Calculated properties

According to r²SCAN+SOC, ordered AgSn0.5Si0.5Te2 in Fmm2 has a valence spin splitting of 20 meV, a valence spin splitting coefficient α of 0.64 eV Å, a conduction spin splitting of 12 meV and a conduction spin splitting coefficient α of 0.45 eV Å.
According to r²SCAN+SOC, Sb2OS2 in Cmc21 has a valence spin splitting of 0.00 meV, a conduction spin splitting of 10 meV and a conduction spin splitting coefficient α of 0.64 eV Å.
At the r²SCAN+SOC level, C20H14Br2 in P21/c shows a valence spin splitting of 0.00 meV, a valence spin splitting coefficient α of 0.00 eV Å, a conduction spin splitting of 0.00 meV and a conduction spin splitting coefficient α of 0.00 eV Å.
At the r²SCAN+SOC level, AgZn2BO4 in I-42m shows a valence spin splitting of 37 meV and a conduction spin splitting of 0.00 meV.
According to r²SCAN+SOC, C20H18B2N2O12 in P-1 has a valence spin splitting of 0.00 meV, a valence spin splitting coefficient α of 0.00 eV Å, a conduction spin splitting of 0.00 meV and a conduction spin splitting coefficient α of 0.00 eV Å.
At the r²SCAN+SOC level, the cesium magnesium chloride Cs4Mg3Cl10 in I4/mmm shows a valence spin splitting of 0.00 meV, a valence spin splitting coefficient α of 0.00 eV Å, a conduction spin splitting of 0.00 meV and a conduction spin splitting coefficient α of 0.00 eV Å.
According to r²SCAN+SOC, C6H4ClIO in P21/c has a valence spin splitting of 0.00 meV, a valence spin splitting coefficient α of 0.00 eV Å, a conduction spin splitting of 0.00 meV and a conduction spin splitting coefficient α of 0.00 eV Å.
According to r²SCAN+SOC, H14SiC4N2F6 in P-1 has a valence spin splitting of 0.00 meV, a valence spin splitting coefficient α of 0.00 eV Å, a conduction spin splitting of 0.00 meV and a conduction spin splitting coefficient α of 0.00 eV Å.